- ordered Hf0.25Zr0.75N (P4/mmm), (110) surface plane, thickness t = 9.1 Å: DFT (PBEsol) electronic density of states near the Fermi level (within about 0.2 eV) 0.427 states/eV per atom
- YRhPdZn (F-43m), (110) surface plane, thickness t = 11.4 Å: optB86b-vdW electronic density of states near the Fermi level (within about 0.2 eV) 0.450 states/eV per atom
- ReAl12 (Im-3), (001) surface plane, thickness t = 7.5 Å: DFT-LDA (remark: doubtful) electronic density of states near the Fermi level (within about 0.2 eV) 0.309 states/eV per atom
- B20 NiSi, (001) surface plane, thickness t = 6.7 Å: DFT (PBEsol) electronic density of states near the Fermi level (within about 0.2 eV) 0.377 states/eV per atom
- BaPtZn3 (Cmc21), (110) surface plane, thickness t = 8.1 Å: hybrid DFT (HSE06) (remark: doubtful) electronic density of states near the Fermi level (within about 0.2 eV) 0.243 states/eV per atom
- La4AuAg2Ga (R-3m), (11-20) surface, 7.9 Å film: DFT (r2SCAN) electronic density of states near the Fermi level (within about 0.2 eV) 0.920 states/eV per atom
- Sc4Cu2ZnAl (R-3m), (11-20) surface plane, thickness t = 7.0 Å: hybrid DFT (HSE06) electronic density of states near the Fermi level (within about 0.2 eV) 0.661 states/eV per atom
- CuAl2Se4 (I-42m): hybrid DFT (HSE06) electronic density of states near the Fermi level (within about 0.2 eV) 0.447 states/eV per atom
- Ti2Pt3Zn (C2/m), (100) surface, 12.3 Å film: DFT (PBEsol) electronic density of states near the Fermi level (within about 0.2 eV) 0.764 states/eV per atom, spin polarization near the Fermi level -2.89 %, largest atomic spin magnetic moment 0.339 μ_B
- NbWMo3 (I4mm), (110) surface plane, thickness t = 6.7 Å: hybrid DFT (HSE06) electronic density of states near the Fermi level (within about 0.2 eV) 0.812 states/eV per atom
- PdTe (R3m), (11-20) surface plane, thickness t = 16.6 Å: DFT (r2SCAN) electronic density of states near the Fermi level (within about 0.2 eV) 0.354 states/eV per atom
- Zr4NbPd3, (110) film, about 7 Å thick, with Ni for the outermost Pd: HISS+SOC electronic density of states near the Fermi level (within about 0.2 eV) 0.848 states/eV per atom
- TiRhCu (I4mm), (110) surface plane, thickness t = 6.7 Å: vdW-DF3-opt2 electronic density of states near the Fermi level (within about 0.2 eV) 0.851 states/eV per atom
- LaTiO3 (C2/m): DFT (r2SCAN) electronic density of states near the Fermi level (within about 0.2 eV) 0.237 states/eV per atom
- TiAu2Al (P4/mmm), (110) surface plane, thickness t = 6.5 Å: DFT (r2SCAN) (remark: doubtful) electronic density of states near the Fermi level (within about 0.2 eV) 0.625 states/eV per atom, spin polarization near the Fermi level 33.34 %
- CsVS2 (C2/c): DFT-LDA electronic density of states near the Fermi level (within about 0.2 eV) 0.617 states/eV per atom, largest atomic spin magnetic moment 0.390 μ_B
- Sc6Si2C (Fm-3m), (111) surface, 5.0 Å film: HSE12s electronic density of states near the Fermi level (within about 0.2 eV) 1.030 states/eV per atom
- SrCo2GeP (I4mm), (100) surface plane, thickness t = 3.8 Å: DFT (PBEsol) electronic density of states near the Fermi level (within about 0.2 eV) 0.757 states/eV per atom
- Ti3In2Se6 (C2/m), (010) surface, 10.6 Å film: hybrid DFT (HSE06) electronic density of states near the Fermi level (within about 0.2 eV) 0.384 states/eV per atom
- Sc4FeAl3 (P4/mmm), (110) surface plane, thickness t = 4.5 Å: DFT (r2SCAN) electronic density of states near the Fermi level (within about 0.2 eV) 0.653 states/eV per atom
- RuCuZn2, (110) film, about 8 Å thick, with Ni for the outermost Cu: AM05 electronic density of states near the Fermi level (within about 0.2 eV) 0.983 states/eV per atom
- LaAuZn2Si (Imm2), (010) surface plane, thickness t = 12.7 Å: WC electronic density of states near the Fermi level (within about 0.2 eV) 0.437 states/eV per atom
- Co2PtAl3 (P4/mmm): optB86b-vdW electronic density of states near the Fermi level (within about 0.2 eV) 0.336 states/eV per atom
- Au5Zn4Ge (P4/mmm), (101) surface, 12.5 Å film: HSE12s electronic density of states near the Fermi level (within about 0.2 eV) 0.224 states/eV per atom
- Ti4InBiN2 (P-6m2): hybrid DFT (HSE06) electronic density of states near the Fermi level (within about 0.2 eV) 0.457 states/eV per atom
- Rh4Ni3Ge (I4/mmm): PBEsol+SOC electronic density of states near the Fermi level (within about 0.2 eV) 1.394 states/eV per atom, largest atomic spin magnetic moment 0.354 μ_B, magnitude of the largest atomic orbital magnetic moment 0.028 μ_B
- LaTiPt2Zn (I-4m2), (100) surface plane, thickness t = 4.0 Å: DFT (PBEsol) electronic density of states near the Fermi level (within about 0.2 eV) 1.138 states/eV per atom
- Ra2PdO3 (Immm): DFT (PBEsol) electronic density of states near the Fermi level (within about 0.2 eV) 0.185 states/eV per atom
- Fe2CoNi (R3m): hybrid DFT (HSE06) electronic density of states near the Fermi level (within about 0.2 eV) 0.429 states/eV per atom, spin polarization near the Fermi level -51.72 %, largest atomic spin magnetic moment 3.101 μ_B
- La4AsTe3 (R-3m): DFT (r2SCAN) electronic density of states near the Fermi level (within about 0.2 eV) 0.525 states/eV per atom
- UOS (P4/nmm): PBEsol+SOC (remark: doubtful) electronic density of states near the Fermi level (within about 0.2 eV) 1.847 states/eV per atom
- Hf4InC2Sb (P-6m2), (11-20) surface plane, thickness t = 8.3 Å: DFT (r2SCAN) (remark: doubtful) electronic density of states near the Fermi level (within about 0.2 eV) 0.478 states/eV per atom